Simulation summary

Within DFT-r2SCAN, monoclinic Co2WSi [Cm] is found to have a computed E_g of 0.00 eV.
Within DFT-HSE06, rhombohedral Na3FeAgH6 [R-3m] is found to have a computed E_g of 3.25 eV.
orthorhombic AlOCl [Pmmn] (start: r²SCAN) was studied in GW (G0W0 from r2SCAN), where its computed E_g equals 9.17 eV.
Within DFT-HSE06, triclinic CrO3 [P-1] is found to have a computed E_g of 1.44 eV. Experiment gives CrO3 (Ama2) an optical gap of 2.0 eV (crystalline).